* Magnéli phase Ti₇O₁₃: r2SCAN+U Ti–O nearest-neighbor distance 1.80 Å
* Na₂Ni₃P₂O₁₀H₂ (C2/m): r2SCAN+U H–O nearest-neighbor distance 0.97 Å, P–O nearest-neighbor distance 1.53 Å, Ni–O nearest-neighbor distance 1.95 Å, Na–O nearest-neighbor distance 2.50 Å
* NaDyNiWO6 (P21): r2SCAN+U W–O nearest-neighbor distance 1.81 Å, Ni–O nearest-neighbor distance 2.05 Å, Dy–O nearest-neighbor distance 2.25 Å, Na–O nearest-neighbor distance 2.29 Å
* CrCdF₆ (R3̄): r2SCAN+U Cr–F nearest-neighbor distance 1.83 Å, Cd–F nearest-neighbor distance 2.23 Å